First-principles data

1. gas-phase proton-transfer reaction ZrF4 + CH3OH → Zr(CH3O)F3 + HF: CCSD(T)//ωB97X-D3(BJ) (remark: the same calculation in ωB97M-V missed its lab check on transition metals' reaction enthalpies) enthalpy of reaction at 298 K 22.3 kJ/mol
2. reaction SiN(CH3)2* + H* → HN(CH3)2* + Si* on Si-terminated hexagonal MoSi2(10-11): RPBE//rev-vdW-DF2 (remark: not checked against measurements) reaction energy for separately adsorbed reactants and products 0.34 eV
3. hydroxylated monoclinic HfO2(-111), with 2.3 terminal OH and 2.3 bridging OH per nm², C atom (in C5H7O2; bonded to 3 H and C; one of 2 alike) of reacted acetylacetone (enol) (split into C5H7O2 (on Hf) and H (on O)), coverage 0.76 per nm²: r²SCAN on r²SCAN+rVV10 geometries (remark: other products may be lower) Bader atomic charge q(C) in the electronic ground state -0.04 e, QTAIM charge of C in the presence of the core hole, including the hole's charge -1.13 e, ΔN_Bader of the adsorbate (core-hole state minus ground state, overestimates charge transfer) 0.12, range (max − min) of C 1s shifts over like atoms in the initial-state approximation 0.13 eV
4. amorphous In-Ga-Zn oxide (In:Ga:Zn = 1:3:6), Ga atom (neighbours O at 1.82, 1.84 and 1.88 Å; nearest metal Ga at 2.72 Å; 2.82 Å from the defect) with the most spin in its sphere at an O vacancy holding one H (charge 0; as H on metal; the missing O was bonded to 1 Ga and 3 Zn; nearest metals Ga at 1.8 Å, Zn at 1.9 Å, Zn at 2.4 Å, Zn at 2.7 Å and Ga at 2.9 Å): LAK on r²SCAN geometries (remark: a learned potential made the glass; it may ionize in a larger cell; this form is never the stable one in HSE06) l = 0 component of the spin population in the atom's PAW augmentation sphere 0.069 electrons, on-site p spin magnetisation within the PAW radius 0.069 electrons, d component of the site-projected spin magnetisation (PAW sphere) 0.016 electrons